{"compound": "pristine copper (111) substrate", "system": "surface Cu atom (bonded to H and 9 Cu; 0.1 Å above the adsorbate-free surface's top heavy atom; one of 3 alike) beside the adsorbed product of the step BH3 → BH2* + H*, θ = 1.14 nm⁻²", "method": "r²SCAN+rVV10", "remark": "the product may have lower forms", "bond length Cu-H [Å]": 1.73, "shortest bond length Cu-Cu [Å]": 2.51, "longest bond length Cu-Cu [Å]": 2.55}